Computed values

gaseous TiF2(NMe2)2, name: bis(dimethylamido)difluorotitanium; G0W0@ωB97X-D3(BJ)//ωB97X-D3(BJ) (remark: not checked against measurements); negative of the energy of occupied level 7 relative to vacuum, counted from the highest, degenerate levels grouped 13.8 eV; negative of the energy of occupied level 8 relative to vacuum, counted from the highest, degenerate levels grouped 14.0 eV; negative of the energy of occupied level 9 relative to vacuum, counted from the highest, degenerate levels grouped 14.2 eV; negative of the energy of occupied level 10 relative to vacuum, counted from the highest, degenerate levels grouped 14.2 eV; negative of the energy of occupied level 11 relative to vacuum, counted from the highest, degenerate levels grouped 14.3 eV; negative of the energy of occupied level 12 relative to vacuum, counted from the highest, degenerate levels grouped 14.6 eV